Computed values

Q: What does r2SCAN+rVV10 give for AgOs2O2Br6 (Cm)?
A: The width of the photon-energy range with hyperbolic dispersion is 0.71 eV and the average interband ε₂ between 800 and 2500 nm is 4.1.

Q: What does r2SCAN+rVV10 give for Y6VBi2 (P-62m)?
A: The saturation magnetisation μ_0M_s is 0.007 T and the spin polarization at the Fermi level is -57 %.

Task: estimate the r2SCAN+rVV10 result for monoclinic Bi1 Cl6 K2 Na1 (No. 14).
Answer: calculated electronic band gap 4.44 eV

Task: estimate the r2SCAN meta-GGA result for tetragonal Ge1 Mg2 Sr1 Zn1 (No. 107).
Answer: average net Bader charge per Sr atom 1.36 e, average net Bader charge per Mg atom 1.37 e, average net Bader charge per Zn atom -1.74 e and average net Bader charge per Ge atom -2.36 e

Task: estimate the r2SCAN meta-GGA result for monoclinic Ca1 Pd1 Sr3 (No. 12).
Answer: incompressibility 18 GPa

Q: What does r2SCAN meta-GGA give for monoclinic Nb2 O12 S1 Si2 (No. 9)?
A: The C44 is 43.9 GPa, the C55 is 46.4 GPa, the C66 is 52.3 GPa, the C15 is -3.2 GPa, the C25 is -14.9 GPa and the C35 is -10.0 GPa.

Task: estimate the r2SCAN meta-GGA result for Na2LiCrH6 (Fm-3m).
Answer: Vzz at the Na nucleus 0.00 ×10²¹ V/m², Vzz at the Li nucleus 0.00 ×10²¹ V/m², Vzz at the Cr nucleus -0.014 ×10²¹ V/m², EFG asymmetry (Cr) 0.00, Cr NQCC (absolute value) 0.049 MHz and maximum chromium nuclear quadrupole resonance (NQR) frequency 0.025 MHz

Task: estimate the r2SCAN+rVV10 shifted to the HSE06 gap result for trigonal Cd5 H2 O6 (No. 164).
Answer: calculated offset of the absorption onset above the band gap 1.05 eV, direct-transition absorption onset at α = 10 × 10⁴ cm⁻¹ 3.18 eV, α_dir(589 nm) 0.19 per μm and theoretical maximum power conversion efficiency of a 0.5 μm thick solar cell from direct absorption 10.1 %

Task: estimate the r2SCAN+rVV10 result for triclinic C₂H₂₀CdN₆O₁₂S₂ (No. 2).
Answer: 2p orbital population per N atom (occupied states) 4.2, centroid of the occupied N 2p PDOS (E_VBM = 0) -4.81 eV, 1s orbital population per H atom (occupied states) 0.4, centroid of the occupied H 1s PDOS (E_VBM = 0) -7.23 eV, 3p orbital population per S atom (occupied states) 1.2 and centroid of the occupied S 3p PDOS (E_VBM = 0) -5.90 eV

Q: What does r2SCAN+rVV10 give for monoclinic C₁₂H₁₂CoN₈O₂ (No. 14)?
A: The average net Bader charge per Co atom is 1.36 e, the average net Bader charge per C atom is 0.25 e, the average net Bader charge per O atom is -1.18 e, the average net Bader charge per N atom is -0.52 e and the average net Bader charge per H atom is 0.17 e.

Task: estimate the r2SCAN+U result for monoclinic Cr1 O6 Sr2 W1 (No. 14).
Answer: saturation magnetisation μ_0M_s 0.19 T

Q: What does r2SCAN shifted to the HSE06 gap give for orthorhombic O11 Zr6 (No. 25)?
A: The refractive index for 589 nm light polarised parallel to the a-axis is 3.24, the refractive index along the b axis at 589 nm is 2.63 and the n (E ∥ c, λ = 589 nm) is 2.60.

Task: estimate the r2SCAN+rVV10 result for tetragonal Al1 As4 Sn2 Zn1 (No. 121).
Answer: C11 76.0 GPa, C12 45.5 GPa, C13 51.0 GPa, C33 74.1 GPa, C44 9.5 GPa and C66 11.7 GPa

Task: estimate the r2SCAN+rVV10 result for orthorhombic Cu2 Hg1 S2 Sn1 Te2 (No. 42).
Answer: DOS-weighted average of E − EF over occupied S 3p states -4.14 eV

Q: What does r2SCAN meta-GGA give for MgTiRhAl (F-43m)?
A: The electron effective mass m* is 1.50 m_0.

Task: estimate the r2SCAN meta-GGA result for triclinic Ca1 Cu1 O7 P2 (No. 2).
Answer: electron effective mass m* along a direction tilted 20° from the reciprocal axis b* 47 m_0

Task: estimate the r2SCAN meta-GGA result for monoclinic Cu2 Se2 Si1 Te2 Zn1 (No. 5).
Answer: Vzz at the Se nucleus 24.1 ×10²¹ V/m² and EFG asymmetry (Se) 0.52

Q: What does r2SCAN meta-GGA give for CeSiO4 (I41/amd)?
A: The average QTAIM atomic volume of Ce is 14.7 Å³, the average QTAIM atomic volume of Si is 2.9 Å³ and the average QTAIM atomic volume of O is 14.7 Å³.

Q: What does r2SCAN+rVV10 shifted to the HSE06 gap give for hexagonal At3 Br3 Zr2 (No. 189)?
A: The long-wavelength refractive index is 2.78, the high-frequency dielectric constant ε∞ is 7.74, the Δn(λ → ∞) is 1.368, the birefringence at 589 nm is 1.338, the direct-transition absorption onset at α = 1 × 10⁴ cm⁻¹ is 1.26 eV and the calculated offset of the absorption onset above the band gap is 0.47 eV.

Q: What does r2SCAN meta-GGA give for Sc3Co2Sn4 (C2/m)?
A: The net magnetization is 0.00 μ_B/atom.

Task: estimate the r2SCAN meta-GGA result for tetragonal Al9 Pt2 Y1 (No. 141).
Answer: intraband plasma frequency 3.20 eV, root-mean-square Fermi velocity 4.27 ×10⁵ m/s, ρ0 × λ 22.5 ×10⁻¹⁶ Ω m², lowest plasma frequency ωp 2.80 eV, maximum plasma frequency 3.88 eV and resistivity–mean free path product along the best axis 17.9 ×10⁻¹⁶ Ω m²

Q: What does r2SCAN shifted to the HSE06 gap give for monoclinic As1 Br1 F6 Rb2 (No. 12)?
A: The direct-transition absorption onset at α = 1 × 10⁴ cm⁻¹ is 4.49 eV, the calculated offset of the absorption onset above the band gap is 0.13 eV, the direct-transition absorption onset at α = 10 × 10⁴ cm⁻¹ is 7.01 eV, the α_dir(589 nm) is 0.00 per μm and the theoretical maximum power conversion efficiency of a 0.5 μm thick solar cell from direct absorption is 0.0 %.

Q: What does r2SCAN meta-GGA give for tetragonal Mg4 Pd15 Te1 (No. 123)?
A: The interband contribution to ε2 at 3 eV is 11 and the interband contribution to ε2 at 5 eV is 4.9.

Q: What does r2SCAN meta-GGA give for hexagonal As4 K1 N3 O6 (No. 191)?
A: The volume per atom is 16.2 Å³ per atom.

Q: What does r2SCAN+rVV10 give for monoclinic Hf1 Pm2 Rb2 Te6 (No. 12)?
A: The volume per atom is 39.1 Å³ per atom.

Task: estimate the r2SCAN+U result for orthorhombic Ce2 O4 Se1 Si1 (No. 57).
Answer: 5d orbital population per Ce atom (occupied states) 1.3, centroid of the occupied Ce 5d PDOS (E_VBM = 0) -4.51 eV, 4f orbital population per Ce atom (occupied states) 1.2, centroid of the occupied Ce 4f PDOS (E_VBM = 0) -0.31 eV, 3p orbital population per Si atom (occupied states) 0.8 and centroid of the occupied Si 3p PDOS (E_VBM = 0) -6.56 eV

Q: What does r2SCAN meta-GGA give for tetragonal Ca3 Pd5 Zn2 (No. 127)?
A: The interband contribution to ε2 at 3 eV is 5.4 and the interband contribution to ε2 at 5 eV is 4.9.

Q: What does r2SCAN+rVV10 give for trigonal As1 Hg1 Sb1 (No. 156)?
A: The average QTAIM atomic volume of Hg is 27.3 Å³, the average QTAIM atomic volume of Sb is 25.8 Å³ and the average QTAIM atomic volume of As is 23.9 Å³.

Q: What does r2SCAN shifted to the HSE06 gap give for trigonal Ba1 Np1 O6 Tb1 (No. 163)?
A: The long-wavelength refractive index is 1.96, the high-frequency dielectric constant ε∞ is 3.85, the refractive index at a wavelength of 589 nm is 2.02, the Δn(λ → ∞) is 0.125, the birefringence at 589 nm is 0.140 and the Abbe number Vd is 20.

Q: What does r2SCAN meta-GGA give for Rh3PtZn4 (R-3m)?
A: The N(EF) is 0.37 per eV per atom.

Q: What does HSE06 hybrid DFT give for triclinic Ag1 Br1 Ga1 I3 (No. 1)?
A: The calculated electronic band gap is 3.47 eV.

Task: estimate the r2SCAN meta-GGA result for CaZnIn (P63/mmc).
Answer: C11 125 GPa, C12 28.2 GPa, C13 21.8 GPa, C33 52.9 GPa and C44 31.5 GPa